Computed values

AM05 run on MgCd2S3 (No. 71) finished: average volume per atom = 19.2 Å³/atom
DFT (PBEsol) run on ScRhNiIn (No. 216) finished: average volume per atom = 15.6 Å³/atom
WC run on B4AlPSb4 (No. 160) finished: average volume per atom = 18.7 Å³/atom
PET-OMat-S (machine-learned potential) run on V6WGe (No. 200) finished: average volume per atom = 13.9 Å³/atom